r²SCAN run on cubic silicon (Si) in Fd-3m, Ga interstitial at the 30° Shockley partial dislocation, Burgers vector 1/6⟨112⟩, line along ⟨110⟩, glide plane (111), core structure: glide set, with its core atoms paired along the line, one defect per 15.4 Å of line (remark: this method missed its lab check) finished: segregation energy to the dislocation with E_F at VBM + 0.14 eV, sign chosen so that positive means attraction = 1.44 eV, segregation energy to the dislocation with E_F at VBM + 0.73 eV, sign chosen so that positive means attraction = 1.55 eV
RPBE on PBEsol geometries run on Cu in Fm-3m, Ni on Cu's site at the 1/2⟨110⟩ 60° dislocation, Burgers vector 1/2⟨110⟩, line along ⟨110⟩, glide plane (111), one defect per 7.6 Å of line (remark: the same calculation in r2SCAN missed its lab check) finished: binding energy to the dislocation (positive = attractive) = 0.04 eV